Computed values

γ-magnesium orthogermanate, P = 7.5 GPa | DD-RSH-CAM | calculated bandgap energy: 7.62 eV [measured: Mg2GeO4 (spinel, Fd-3m): optical gap = 5.1 eV (film, spectroscopic ellipsometry)]
C$_2$Cl$_{16}$Si$_6$ (space group P$\bar{1}$), P = 3 GPa | HSE06+D3 | longest Si bond length in the first coordination shell: 2.018 Å | ΔV/V$_0$: -17.65 %
Pd$_3$TeS$_3$Se$_2$ (space group P3m1) | r2SCAN+D3(BJ) | crystallographic density D$_x$: 6.819 g/cc | average nearest-neighbor distance: 2.480 Å | unit-cell parameter a: 3.712 Å | lattice parameter c: 14.31 Å | avg. NN distance at the Pd site (6 neighbors): 2.496 Å
CsCaSbCl$_6$ (space group P312), (0001) plane strained biaxially by -0.5% | HSE06 hybrid DFT | calculated bandgap energy: 4.44 eV
PoBiBr (space group P3m1) | PET-MAD-S 1.6+D3(BJ) (machine-learned potential) | C$_{44}$: 13.30 GPa | Poisson's ratio ν$_H$ in the Hill approximation: 0.295
Mg$_5$Cd (space group Amm2), fixed Mg$_5$In cell | r2SCAN+SOC | density of states within about 0.2 eV of the Fermi energy: 0.327 states/eV per atom
Pt$_2$NiZn (space group Pmmm), ↑↓↑↓ spin stacking of (010) planes | r2SCAN meta-GGA | V/N: 13.7 A^3/atom
Al$_3$B$_4$P$_5$As$_2$ (space group Imm2) | PET-OMAD-S (machine-learned potential) | heat of formation: -0.22 eV/atom
SnSi$_7$C$_3$Ge$_5$ (space group R3m) | PET-OMat-S (machine-learned potential) (remark: without LO-TO splitting) | highest phonon wavenumber at q = 0 (without LO–TO splitting): 723 cm⁻¹
Na$_2$AlF$_5$ (space group Immm), fixed Ag$_2$AlF$_5$ cell | HSE06+BSE | ground-state direct-exciton binding energy: 2.127 eV | spectral position of the lowest-energy bright exciton: 6.938 eV | index of refraction at 589 nm (excitons included): 1.360
Co2Pt2Cu3 (space group R3m) | DFT (PBEsol) | heat of formation: 0.05 eV/atom
HfTi$_3$O$_8$ (space group Immm), +1.6% [100] uniaxial strain, lateral dimensions fixed | r2SCAN meta-GGA | calculated lowest direct bandgap: 2.473 eV
SrPbZn2O2S2 (space group P3m1, #156) | r2SCAN+rVV10 | calculated bandgap energy: 2.70 eV
Ti5Se4 (space group I4/m), at 5 GPa | HSE06 hybrid DFT | density of states within about 0.2 eV of the Fermi energy: 0.501 states/eV per atom
Ir$_2$Pd$_2$CoNi$_3$Si$_4$ (space group Amm2) | DFT (PBEsol) | V/N: 12.2 A^3/atom
Cu3PS4 (space group I-42m) | DFT (PBEsol) | reciprocal of the direction-averaged inverse hole effective mass: 0.409 mₑ
iridium(IV) selenide (IrSe$_2$) (space group R$\bar{3}$m) | r2SCAN+rVV10 (remark: doubtful: the average over energy may be far from the value at the Fermi level itself, and can even change the other way) | density of states within about 0.2 eV of the Fermi energy: 0.882 states/eV per atom
Mg$_4$Pd$_3$Au (space group R$\bar{3}$m) | LAK | density of states within about 0.2 eV of the Fermi energy: 0.319 states/eV per atom
Gd$_2$MoO$_2$ (space group I4/mmm), +2% [001] uniaxial strain, lateral dimensions fixed | DFT (PBEsol) | net magnetic moment μ: 3.56 μ_B/atom
Ti$_3$Ru$_2$Ir (space group I4/mmm), I4/mmm configuration, 67% heteroatomic pairs | OFR2 (remark: doubtful: it includes the strain energy of another functional's geometry) | heat of formation: -0.81 eV/atom
CaB2Se4 (space group Cccm) | DFT (PBEsol) (remark: without LO-TO splitting) | highest phonon wavenumber at q = 0 (without LO–TO splitting): 718 cm⁻¹
BaIrPb (space group P4/nmm), P = 2 GPa | PBEsol+SOC | density of states within about 0.2 eV of the Fermi energy: 0.776 states/eV per atom
Cu$_3$AgTiTe$_4$ (space group I222), -2.4% equibiaxial strain in (001), other strain components zero | GLLB-SC | reciprocal of the direction-averaged inverse hole effective mass: 0.909 mₑ
ZrTi$_3$Si$_3$Ge (space group Pm) | DFT-LDA | density of states within about 0.2 eV of the Fermi energy: 0.393 states/eV per atom